Calculated properties

crystal & symmetry & case & theory & remark & formation energy with the Fermi level at midgap [eV] & ground-state defect charge for E_F − E_V = E_g/2 [e] \\
\hline
Al₄Sb₃As & P-43m & Ge at the Sb position, an ordered alloy, with the pure elements as reservoirs & r²SCAN+rVV10 with HSE06 band edges & not checked against measurements & 0.76 & -1 \\